With rev-vdW-DF2, we obtain for CH₃CHC(O)CHCHCCH on Mo(110) a nearest surface Mo distance from adsorbate C of 2.19 Å, a nearest surface Mo distance from adsorbate O of 2.13 Å, a longest carbon-carbon bond length in the adsorbate of 1.52 Å and an intra-adsorbate C–O bond length of 1.37 Å.
Calculations on CH₃CH₂CH₂(ads) on β-Mo₂N(001) (Mo/N-term.) with rev-vdW-DF2 yield a nearest surface Mo distance from adsorbate C of 2.22 Å, a nearest surface Mo distance from adsorbate H of 2.10 Å, a longest carbon-carbon bond length in the adsorbate of 1.53 Å and an intra-adsorbate C–H bond length of 1.14 Å.